{"compound": "ZrNbW2Ge2", "space_group": "P4mm", "method": "DFT (PBEsol)", "remark": "without LO-TO splitting", "highest zone-center phonon [cm-1]": 265}
{"compound": "HfSi₅C₆", "space_group": "R3, #146", "system": "+3% (0001) biaxial strain", "method": "rMS-RPBEl", "volume [Å³/atom]": 12}
{"compound": "Bi4P2S3", "space_group": "P-3m1", "method": "r²SCAN+rVV10", "calculated smallest direct gap [eV]": 0.893}
{"compound": "YMgPd₆", "space_group": "P4/mmm, #123", "method": "DFT (PBEsol)", "bulk modulus [GPa]": 148}
{"compound": "Li₂Zn₂PSb", "space_group": "R3m, #160", "method": "DFT (PBEsol)", "shear modulus (Hill average) [GPa]": 35.84, "Young's modulus (Hill average) [GPa]": 88.66, "elastic constant C11 [GPa]": 100.7, "elastic constant C12 [GPa]": 36.44, "elastic constant C13 [GPa]": 27.90, "elastic constant C33 [GPa]": 120.6}
{"compound": "GaAl₂P₂Sb", "space_group": "I4̄m2, #119", "method": "PET-OMat-S (machine-learned potential)", "bulk modulus [GPa]": 66}
{"compound": "K3F2Br", "space_group": "Immm", "system": "+4.5% uniaxial strain along [100], other dimensions held", "method": "DFT (PBEsol)", "static dielectric constant": 7}
{"compound": "half-Heusler HfPtGe", "space_group": "F-43m", "system": "at 10 GPa", "method": "r2SCAN meta-GGA", "lowest optical phonon at the zone centre (negative if imaginary) [cm⁻¹]": 190.7, "mean lattice thermal conductivity at 300 K [W/(m K)]": 24.87, "mean lattice thermal conductivity at 300 K with a single isotope of each element [W/(m K)]": 25.63}
{"compound": "Mn₂Co₃Al", "space_group": "Cmmm, #65", "system": "+2.25% (100) biaxial strain, out-of-plane dimension fixed", "method": "r2SCAN meta-GGA", "lowest optical phonon at the zone centre (negative if imaginary) [cm⁻¹]": 148.7}
{"compound": "Mg2Sr", "space_group": "Fd-3m", "method": "SevenNet-l3i5 (machine-learned potential)", "lowest optical phonon at the zone centre (negative if imaginary) [cm⁻¹]": 86.67}
{"compound": "K₂CdSnS₄", "space_group": "I4̄2m, #121", "system": "at 3 GPa", "method": "r2SCAN meta-GGA", "change in volume [%]": -8.783}
{"compound": "TaW2Mo5", "space_group": "I4/mmm", "method": "r2SCAN meta-GGA", "volume [Å³/atom]": 16}
{"compound": "GeSiO4", "space_group": "I-4", "method": "HSE06 hybrid DFT", "volume [Å³/atom]": 16}
{"compound": "Y₂In₃Ga₃N₈", "space_group": "P3m1, #156", "method": "PET-MAD-S 1.6 (machine-learned potential)", "bulk modulus [GPa]": 141}
{"compound": "MgPt₂In", "space_group": "P4/mmm, #123", "method": "r2SCAN meta-GGA", "lattice constant a [Å]": 4.182, "lattice constant c [Å]": 3.774, "density [g/cm³]": 13.32, "mean distance to the nearest neighbour [Å]": 2.817}
{"compound": "MgCu₂Al₃", "space_group": "P4/mmm, #123", "method": "r2SCAN meta-GGA", "density [g/cm³]": 4.338, "mean distance to the nearest neighbour [Å]": 2.629, "lattice constant a [Å]": 2.820, "lattice constant c [Å]": 11.18, "mean distance from the Cu site to its 8 nearest neighbours [Å]": 2.592}
{"compound": "GaScIn₂N₄", "space_group": "Cm, #8", "system": "+1% (100) biaxial strain", "method": "DFT (PBEsol)", "remark": "without LO-TO splitting", "highest zone-center phonon [cm-1]": 586}
{"compound": "Mo₂IrSi₃", "space_group": "P4/mmm, #123", "system": "+3% (110) biaxial strain, out-of-plane dimension fixed", "method": "DFT (PBEsol)", "remark": "without LO-TO splitting", "highest zone-center phonon [cm-1]": 333}
{"compound": "ZrSnSe₂Te₂", "space_group": "P2/m, #10", "method": "HSE06 hybrid DFT", "remark": "doubtful: it includes the strain energy of another functional's geometry", "formation energy [eV/atom]": -0.7}
{"compound": "RbAuF6", "space_group": "R-3m", "method": "HSE06 hybrid DFT", "formation energy [eV/atom]": -1.5}
{"compound": "Zn4SeTe3", "space_group": "P3m1", "method": "HSE06 hybrid DFT", "formation energy [eV/atom]": -0.7}
{"compound": "ScPtCu", "space_group": "Cmcm, #63", "method": "HSE06 hybrid DFT", "remark": "doubtful: it includes the strain energy of another functional's geometry", "formation energy [eV/atom]": -0.9}
{"compound": "Sb4S2TeSe3", "space_group": "Pm", "method": "rVV10", "shear modulus (Hill average) [GPa]": 21.02, "Young's modulus (Hill average) [GPa]": 52.75, "highest zone-centre vibration of the computed cell [cm⁻¹]": 200.5, "energy of mixing from Sb2STe2 and Sb2SSe2 in the R-3m structure [meV/atom]": 1.995, "Poisson's ratio (Hill average)": 0.255}
{"compound": "ZrPtGa", "space_group": "P6₃/mmc, #194", "system": "-0.75% [112̄0] uniaxial strain", "method": "r2SCAN meta-GGA", "lattice constant c [Å]": 6.025, "density [g/cm³]": 11.50, "mean distance to the nearest neighbour [Å]": 2.694, "shortest distance from Pt to its first shell of neighbours [Å]": 2.559, "longest distance from Pt to its first shell of neighbours [Å]": 2.571, "mean transverse strain [%]": 0.277}